According to r²SCAN+rVV10, Hg1 Li1 Pt1 V1 in F-43m, no. 216 has a hole mass (harmonic mean over directions) of 0.303 m_e.

According to r²SCAN+D3(BJ), C$_{3}$H$_{4}$I$_{2}$O$_{2}$ in P2$_{1}$/c, no. 14 (at 1.5 GPa) has a hole mass (harmonic mean over directions) of 1.665 m_e.

According to r2SCAN meta-GGA, Cd3Hg2S5 in Imm2 (-0.75% biaxial strain in the (001) plane) has a hole mass (harmonic mean over directions) of 0.238 m_e, an energy relative to the unstrained cell of 0.462 meV/atom and a mean in-plane stress, positive in tension of -0.330 GPa.

According to r2SCAN meta-GGA, HgCd3Zn4Te8 in R3m (+3.6% shear strain between [0001] and [1-100]) has a hole mass (harmonic mean over directions) of 0.204 m_e, an energy relative to the unstrained cell of 2.171 meV/atom and a shear stress of 0.601 GPa.

At the DFT (PBEsol) level, Cs4 O4 Rh1 in C2/m, no. 12 (remark: doubtful) shows a hole mass (harmonic mean over directions) of 2.388 m_e.

At the DFT (PBEsol) level, Cl5 Ga1 Na4 in C2/m, no. 12 (-2% biaxial strain in the (001) plane) shows a hole mass (harmonic mean over directions) of 1.978 m_e, an energy relative to the unstrained cell of 3.308 meV/atom and a mean in-plane stress, positive in tension of -1.006 GPa.

At the r2SCAN meta-GGA level, Cd1 Pb4 S4 Se1 in R3m, no. 160 (on the lattice of MgPb4S4Se) shows a hole mass (harmonic mean over directions) of 0.241 m_e.

At the rev-vdW-DF2 level, Ge2In2S5 in P-3m1 shows a hole mass (harmonic mean over directions) of 0.726 m_e.

According to DFT-LDA, In4Al3PAs6 in R3m has a hole mass (harmonic mean over directions) of 0.094 m_e.

At the r2SCAN meta-GGA level, α-GeSe in Pnma (-1.5% uniaxial strain along [010]) shows a hole mass (harmonic mean over directions) of 0.901 m_e.

According to DFT-LDA, Li6PO5I in F-43m (+3% biaxial strain in the (001) plane, other dimensions held) (remark: doubtful) has a hole mass (harmonic mean over directions) of 3.164 m_e.

At the DFT (PBEsol) level, BaZn7O8 in P3m1 (remark: doubtful) shows a hole mass (harmonic mean over directions) of 4.082 m_e.